First-principles data

r2SCAN meta-GGA gives PtRbCsF6 [P-31c, trigonal] a Rb quadrupolar coupling magnitude of 14.0 MHz, a highest Rb NQR frequency of 7.02 MHz, a Vzz(F) of 21.0 ×10²¹ V/m² and a ηQ(F) of 0.02.

r2SCAN+rVV10 predicts that C15H17NO [P21, monoclinic] has a N quadrupolar coupling magnitude of 4.43 MHz and a highest N NQR frequency of 3.53 MHz.

r2SCAN meta-GGA predicts that ZnPdSr [Pnma, orthorhombic] has a Pd quadrupolar coupling magnitude of 82.1 MHz, a highest Pd NQR frequency of 22.7 MHz, a Vzz(Zn) of 2.86 ×10²¹ V/m², a ηQ(Zn) of 0.33, a Zn quadrupolar coupling magnitude of 8.45 MHz and a highest Zn NQR frequency of 2.48 MHz.

r2SCAN+U gives spessartine (Al2Mn3Si3O12) an O quadrupolar coupling magnitude of 3.56 MHz and a highest O NQR frequency of 1.05 MHz.

r2SCAN meta-GGA predicts that CsTiON [Pca21] has a Ti quadrupolar coupling magnitude of 17.8 MHz, a highest Ti NQR frequency of 3.64 MHz, a Vzz(O) of -0.68 ×10²¹ V/m², a ηQ(O) of 0.97, an O quadrupolar coupling magnitude of 0.422 MHz and a highest O NQR frequency of 0.112 MHz.

r2SCAN meta-GGA predicts that Al9Mn2Ca [P6/mmm, hexagonal] has a Mn quadrupolar coupling magnitude of 13.7 MHz and a highest Mn NQR frequency of 4.06 MHz.

r2SCAN meta-GGA gives Mg2Cr3TiS8 [R-3m] a Cr quadrupolar coupling magnitude of 2.84 MHz, a highest Cr NQR frequency of 1.47 MHz, a Vzz(Ti) of -7.72 ×10²¹ V/m², a ηQ(Ti) of 0.00, a Ti quadrupolar coupling magnitude of 46.1 MHz and a highest Ti NQR frequency of 9.87 MHz.

r2SCAN+rVV10 predicts that SnSCNF [Pnma, orthorhombic] has a N quadrupolar coupling magnitude of 0.849 MHz, a highest N NQR frequency of 0.677 MHz, a Vzz(S) of 19.8 ×10²¹ V/m², a ηQ(S) of 0.02, a S quadrupolar coupling magnitude of 33.2 MHz and a highest S NQR frequency of 16.6 MHz.

r2SCAN meta-GGA predicts that UCuRbS3 [Cmcm, orthorhombic] has a Cu quadrupolar coupling magnitude of 4.60 MHz and a highest Cu NQR frequency of 2.38 MHz.

r2SCAN+rVV10 gives Cs2CaAt2Cl2 [I4/mmm] a Ca quadrupolar coupling magnitude of 0.841 MHz, a highest Ca NQR frequency of 0.180 MHz, a Vzz(At) of 18.2 ×10²¹ V/m², a ηQ(At) of 0.00, a Vzz(Cl) of 4.07 ×10²¹ V/m² and a ηQ(Cl) of 0.24.

r2SCAN meta-GGA predicts that Zr2NiZn3 [P63/mmc] has a Ni quadrupolar coupling magnitude of 1.94 MHz, a highest Ni NQR frequency of 0.969 MHz, a Vzz(Zn) of 2.67 ×10²¹ V/m², a ηQ(Zn) of 0.83, a Zn quadrupolar coupling magnitude of 7.87 MHz and a highest Zn NQR frequency of 2.14 MHz.

r2SCAN meta-GGA predicts that HfCu2Te2S [C2/m, monoclinic] has a S quadrupolar coupling magnitude of 13.8 MHz and a highest S NQR frequency of 6.90 MHz.